First-principles data

According to rev-vdW-DF2, the surface reaction H2O(ads) → OH(ads) + H(ads) on Ir(111) precovered with 1.9 ethylcyclopentadienyl groups per nm² (slab area 1.61 × 10⁻¹⁴ cm² per cell) (remark: not checked against measurements) has a reaction energy (each species adsorbed separately) of 0.28 eV.